Simulation summary

According to r²SCAN+U, ZnCr(BO3)2 (R-3) has a bulk-to-shear modulus ratio of 2.28, a longitudinal wave velocity of 8.04 km s⁻¹, a shear wave velocity of 4.23 km s⁻¹, an average acoustic velocity of 4.73 km s⁻¹, a Debye temperature of 682 K and a minimum lattice thermal conductivity of 2.2 W/mK.
At the r²SCAN+U level, Ba4 Ce1 Mn3 O12 (R-3m) shows a bulk-to-shear modulus ratio of 2.87, a longitudinal wave velocity of 5.43 km s⁻¹, a shear wave velocity of 2.65 km s⁻¹, an average acoustic velocity of 2.97 km s⁻¹, a Debye temperature of 367 K and a minimum lattice thermal conductivity of 1.0 W/mK.
At the r²SCAN level, Au3 Ca6 Ge5 (Cm) (remark: metallic, and in good metals electrons carry most of the heat) shows a bulk-to-shear modulus ratio of 1.70, a longitudinal wave velocity of 4.19 km s⁻¹, a shear wave velocity of 2.41 km s⁻¹, an average acoustic velocity of 2.68 km s⁻¹, a Debye temperature of 278 K and a minimum lattice thermal conductivity of 0.61 W/mK.
According to r²SCAN, Ag1 Au1 Ca2 (Pmc2_1) (remark: metallic, and in good metals electrons carry most of the heat) has a bulk-to-shear modulus ratio of 2.40, a longitudinal wave velocity of 3.41 km s⁻¹, a shear wave velocity of 1.76 km s⁻¹, an average acoustic velocity of 1.97 km s⁻¹, a Debye temperature of 199 K and a minimum lattice thermal conductivity of 0.44 W/mK.
At the r²SCAN level, Ag3 F7 Pd1 (Cm) shows a bulk-to-shear modulus ratio of 4.13, a longitudinal wave velocity of 3.35 km s⁻¹, a shear wave velocity of 1.43 km s⁻¹, an average acoustic velocity of 1.62 km s⁻¹, a Debye temperature of 200 K and a minimum lattice thermal conductivity of 0.59 W/mK.
At the r²SCAN+rVV10 level, indium(I) sulfide (P31m) (remark: metallic, and in good metals electrons carry most of the heat) shows a bulk-to-shear modulus ratio of 2.21, a longitudinal wave velocity of 2.89 km s⁻¹, a shear wave velocity of 1.54 km s⁻¹, an average acoustic velocity of 1.72 km s⁻¹, a Debye temperature of 175 K and a minimum lattice thermal conductivity of 0.39 W/mK.
At the r²SCAN+U level, Cr2 Cu1 O5 (C2/c) shows a bulk-to-shear modulus ratio of 2.02, a longitudinal wave velocity of 7.53 km s⁻¹, a shear wave velocity of 4.11 km s⁻¹, an average acoustic velocity of 4.59 km s⁻¹, a Debye temperature of 636 K and a minimum lattice thermal conductivity of 1.9 W/mK.
According to r²SCAN+rVV10, Ca5Bi3O (I4/mcm) (remark: metallic, and in good metals electrons carry most of the heat) has a bulk-to-shear modulus ratio of 2.15, a longitudinal wave velocity of 3.50 km s⁻¹, a shear wave velocity of 1.87 km s⁻¹, an average acoustic velocity of 2.09 km s⁻¹, a Debye temperature of 205 K and a minimum lattice thermal conductivity of 0.44 W/mK.